Calculated properties

According to r2SCAN molecular dynamics, the recoil ejection of Cu from the surface of initially clean Cu(111) surface with O at a coverage of 1.5 × 10¹⁴ cm⁻² (kick along the outward normal to the Cu atom, which has 9 Cu-Cu and 1 Cu-O bonds to the surface and lies 1.09 Å below the highest atom, 0.66 nm² cell at 0 K) (remark: not checked against measurements) has an outward kinetic energy left to the Cu once it has escaped (estimated after a recoil of 6.243 eV) of 0.14 eV, an outward kinetic energy left to the Cu once it has escaped (estimated after a recoil of 6.683 eV) of 0.87 eV and an outward kinetic energy left to the Cu once it has escaped (estimated after a recoil of 7.546 eV) of 2.00 eV.